At the DD-PBE0 on HSE06 geometries level, a missing In atom (VIn) in bixbyite indium oxide (Ia-3) (charge 0, spin 1/2, on the In site with 6 O at a mean 2.19 Å, about C2 symmetry, nucleus: O with 1 O at 1.31 Å and 1 In at 2.47 Å, with the most spin, mean of 2 alike) (remark: the sign means little, as η is near 1) shows a quadrupole coupling eQVzz/h of ¹⁷O of -14.0 MHz.
According to hybrid DFT (HSE06), a vacancy of Y in cubic Y2O3 (Ia-3) (charge +2, spin 3/2, on the Y site with 6 O at a mean 2.28 Å, about C2 symmetry, nucleus: O with 1 O at 1.32 Å and 2 Y at 2.57 to 2.62 Å, 3.67 Å from the atom with the most spin, mean of 2 alike) (remark: the state is in doubt; the ground state is unsure; the sign means little, as η is near 1) has a quadrupole coupling eQVzz/h of ¹⁷O of 15.0 MHz and a field-gradient asymmetry η of 0.93.
At the r2SCAN on HSE06 geometries level, an Y-on-Si substitution (YSi) in α-quartz silica (P3_221) (charge 0, spin 1/2, about C1 symmetry, nucleus: O with 2 Si at 1.60 to 1.61 Å, 2.6 Å from the atom with the most spin) shows a quadrupole coupling eQVzz/h of ¹⁷O of -4.89 MHz and a net spin on the atom (in its Voronoi cell) of 0.058 electrons.
According to r2SCAN on HSE06 geometries, a P-on-O substitution (PO) in β-gallium oxide (charge +2, spin 1/2, on the O site with 3 Ga at a mean 1.91 Å, about C1 symmetry, nucleus: O with 4 Ga at 1.89 to 2.14 Å, 3.03 Å from the atom with the most spin) (remark: this charge is never the stable one) has a quadrupole coupling eQVzz/h of ¹⁷O of -2.51 MHz and a net spin on the atom (in its Voronoi cell) of 0.046 electrons.
At the r2SCAN on HSE06 geometries level, a vacancy of O in rutile TiO2 (P42/mnm) (charge +1, spin 1/2, about Cs symmetry, nucleus: O with 3 Ti at 1.87 to 2.00 Å, 2.0 Å from the atom with the most spin) (remark: the defect's images may have set the spin's place; its structure isn't quite that of the measured centre; the sign means little, as η is near 1) shows a quadrupole coupling eQVzz/h of ¹⁷O of -1.19 MHz.
At the r2SCAN on HSE06 geometries level, a B-on-Si substitution (BSi) in zircon-type hafnium silicate (charge +1, spin 1, about C2v symmetry, nucleus: O with 1 B at 1.55 Å and 2 Hf at 2.32 to 2.46 Å, with the most spin, mean of 2 alike) (remark: a lower, rearranged state exists) shows a quadrupole coupling eQVzz/h of ¹⁷O of -11.3 MHz and a net spin on the atom (in its Voronoi cell) of 0.753 electrons.
At the PBEsol on HSE06 geometries level, a Cu-on-Zr substitution (CuZr) in monoclinic zirconia (charge +2, spin 3/2, about C1 symmetry, nucleus: O with 3 Zr at 2.09 to 2.16 Å, 3.93 Å from the atom with the most spin) (remark: a lower, rearranged state exists; the ground state is unsure; the sign means little, as η is near 1) shows a quadrupole coupling eQVzz/h of ¹⁷O of -1.41 MHz.
According to hybrid DFT (HSE06), a gallium–oxygen divacancy (VGa–VO) in IGZO (P2/m) (Ga and Zn ordered in rows, charge 0, spin 1/2, on the O site with 2 Ga and 2 Zn at a mean 1.99 Å, about C1 symmetry, nucleus: O with 2 Ga at 1.88 to 2.17 Å and 2 Zn at 1.99 to 2.00 Å, 2.55 Å from the atom with the most spin) (remark: the sign means little, as η is near 1) has a quadrupole coupling eQVzz/h of ¹⁷O of -2.75 MHz and a field-gradient asymmetry η of 1.
At the r2SCAN on HSE06 geometries level, a Ti-on-Hf substitution (TiHf) in monoclinic hafnium oxide (charge +1, spin 1/2, about C1 symmetry, nucleus: O with 3 Hf at 2.03 to 2.15 Å, 2.73 Å from the atom with the most spin) shows a quadrupole coupling eQVzz/h of ¹⁷O of 0.95 MHz and a net spin on the atom (in its Voronoi cell) of 0.057 electrons.
According to r2SCAN on HSE06 geometries, a vacancy of Si next to interstitial O in beta-Si3N4 (P63/m) (charge +3, spin 1/2, about C1 symmetry, nucleus: O with 2 N at 1.37 to 1.41 Å, part of the defect, 1.37 Å from the atom with the most spin) has a quadrupole coupling eQVzz/h of ¹⁷O of 17.3 MHz and a net spin on the atom (in its Voronoi cell) of 0.058 electrons.
According to r2SCAN on HSE06 geometries, a Cu interstitial (Cu(i)) in alpha-alumina (R-3c) (charge +2, spin 1/2, about Ci symmetry, nucleus: O with 4 Al at 1.89 to 2.08 Å and 1 Cu at 2.06 Å, 2.06 Å from the atom with the most spin, mean of 2 alike) has a quadrupole coupling eQVzz/h of ¹⁷O of 1.96 MHz and a net spin on the atom (in its Voronoi cell) of -0.005 electrons.
At the r2SCAN on HSE06 geometries level, a N-on-O substitution (NO) in cassiterite (tin dioxide) (charge +2, spin 1/2, about C1 symmetry, nucleus: O with 3 Sn at 2.07 to 2.09 Å, 2.55 Å from the atom with the most spin) (remark: this charge is never the stable one) shows a quadrupole coupling eQVzz/h of ¹⁷O of 6.36 MHz and a net spin on the atom (in its Voronoi cell) of 0.057 electrons.
According to r2SCAN on HSE06 geometries, a nitrogen–silicon divacancy (VN–VSi) in sinoite (disilicon dinitride oxide) (charge +1, spin 1, about C1 symmetry, nucleus: O with 2 Si at 1.62 to 1.63 Å, 2.62 Å from the atom with the most spin) has a quadrupole coupling eQVzz/h of ¹⁷O of -4.95 MHz and a net spin on the atom (in its Voronoi cell) of 0.047 electrons.
At the r2SCAN on HSE06 geometries level, the Sn–vacancy complex (SnZn–VZn) in zincite (zinc oxide) (charge +2, spin 1, about Cs symmetry, nucleus: O with 4 Zn at 1.95 to 1.99 Å, 3.0 Å from the atom with the most spin, mean of 2 alike) shows a quadrupole coupling eQVzz/h of ¹⁷O of -0.77 MHz and a net spin on the atom (in its Voronoi cell) of 0.056 electrons.
At the r2SCAN on HSE06 geometries level, a N interstitial (N(i)) in ordered Hf0.5Zr0.5O2 (Pc) (polar orthorhombic phase, Hf and Zr in alternate (001) planes, charge +2, spin 1/2, about C1 symmetry, nucleus: O with 1 N at 1.31 Å, 2 Hf at 2.17 to 2.29 Å and 1 Zr at 2.74 Å, 1.31 Å from the atom with the most spin) shows a quadrupole coupling eQVzz/h of ¹⁷O of -11.3 MHz and a net spin on the atom (in its Voronoi cell) of 0.190 electrons.